First-principles data

Compound & Space group & Case & Theory & a-axis length [Å] & c-axis lattice parameter [Å] & avg. dopant–NN distance (3 neighbors) [Å] & Change in cell volume per atom [%] \\
\hline
W$_{2}$S$_{3}$Se & P3m1, trigonal & substitutional Cl impurity at the S site (site 5 of 6), 5.56% Cl & PBE+D3(BJ) & 3.178 & 24.64 & 2.501 & -0.116 \\